Simulation summary

Calculations on a 2D sheet of SbVS$_4$ with GGA-PBE yield a net magnetization of 0.06 μB per atom.
With r²SCAN, we obtain for hexagonal manganese indium gallium oxide Mn$_2$InGaO$_5$ [P6$_3$/mmc] a net magnetization of 0.00 μB per atom.
With r²SCAN, we obtain for CaV2O5 [Pmmn] a net magnetization of 0.00 μB per atom.
Calculations on hexagonal manganese aluminum arsenide Mn$_2$AlAs$_3$ [P$\bar{6}$m2] with GGA-PBEsol yield a net magnetization of 0.98 μB per atom.
With GGA-PBEsol, we obtain for rhombohedral copper tin oxide CuSnO$_3$ [R$\bar{3}$] (at the lattice parameters of MnSnO$_3$) a net magnetization of 0.00 μB per atom.
With SCAN, we obtain for hexagonal chromium carbide CrC$_2$ [P6/mmm] (at the lattice parameters of CrB$_2$) a net magnetization of 0.76 μB per atom.
With r²SCAN, we obtain for cubic IrCoAgAl intermetallic [F$\bar{4}$3m] (at the lattice parameters of IrCoNiAl) a net magnetization of 0.37 μB per atom.
Calculations on tetragonal lithium vanadium selenide Li$_2$VSe$_2$ [P$\bar{4}$m2] with LDA yield a net magnetization of 0.59 μB per atom.
With GGA-PBEsol, we obtain for trigonal niobium chromium nitride NbCrN$_2$ [P3m1] a net magnetization of 0.32 μB per atom.
With WC, we obtain for alpha-MnTe (biaxial ε$_∥$ = +2.4%, (0001) plane) a net magnetization of 0.00 μB per atom.
With GGA-PBE, we obtain for tetragonal CrAsO$_4$ [I$\bar{4}$] (at the lattice parameters of AlAsO$_4$) a net magnetization of 0.50 μB per atom.
Calculations on orthorhombic tungsten vanadium oxide WVO$_4$ [Cmmm] (ferromagnetic (010) planes stacked antiferromagnetically) with GGA-PBEsol yield a net magnetization of 0.00 μB per atom.